According to HSE06, the N–C complex (N_{O}–C_{O}) in alpha-Al2O3 (charge 0, spin 1/2, about C1 symmetry, nucleus: Al with 5 O at 1.86 to 2.02 Å and 1 C at 1.94 Å, 1.94 Å from the atom with the most spin) has a quadrupole coupling constant C_Q(²⁷Al) of -13.2 MHz, a η_Q of 0.31, an atomic spin population (Voronoi partitioning) of 0.005 electrons, a s-projected spin magnetization within the atom's PAW sphere of -0.003 electrons, a spin-up minus spin-down p occupation in the atom's PAW sphere of -0.002 electrons and an atomic d spin population ρ_d (PAW sphere) of 0.003 electrons.